Calculated properties

[PBE+U] FeIrMg₃O₆ (space group R3̄c): magnetic moment = 0.46 μB per atom